Crystal  Symmetry  Case  experiment  Method  Remark  Computed widest gap near the Fermi level [eV]  Computed gap between filled and empty levels [eV]
Mg2ZnO3  P-6m2  -  -  HSE06  -  3.654  3.654
tetragonal spinel Mn3O4  -  -  -  r²SCAN  not the ground state  0.724  0.724
trigonal AlBNP  P3m1, #156  at a (0001) biaxial strain of -1%, indices referred to the ordered structure's axes  -  HSE03  -  1.762  1.762
NaLiNb2O6  R3  Ti substituting for Nb (site 2 of 2), 1 in 8  -  PBE  -  3.019  0.000
orthorhombic ordered Ga0.5Al0.5P0.5As0.5  Pmm2, #25  -  -  HSE06@PBE  -  1.893  1.893
orthorhombic CsReO4  Fddd, #70  -  -  HSE03  -  5.244  5.244
α-Ga2O3  R-3c, #167  Sn incorporated on the Ga sublattice, 1 out of 16  undoped Ga2O3 (α, corundum, R-3c): band gap 5.1 eV  PBEsol  -  2.239  0.000
cotunnite-type SrH2  Pnma, #62  Ca incorporated on the Sr sublattice, 1 out of 8  -  PBEsol  -  2.900  2.900